| Formula | Space group | Case | Method | Remark | Result |
|---|---|---|---|---|---|
| NbAg3TeS3 | #160 | - | GGA-PBEsol | - | hole mass (harmonic mean over directions) 0.610 m_e; shear modulus (Hill average) 14.18 GPa; Young's modulus (Hill average) 36.44 GPa; highest zone-centre vibration of the computed cell 388.8 cm⁻¹; Poisson's ratio (Hill average) 0.285; longitudinal speed of sound in a polycrystal 3.091 km/s |
| ordered Zr0.5Ti0.5O2 (010) surface | #11 | film thickness 5.8 Å | AM05 | doubtful: it includes the strain energy of another functional's geometry | surface energy 0.36 J/m² |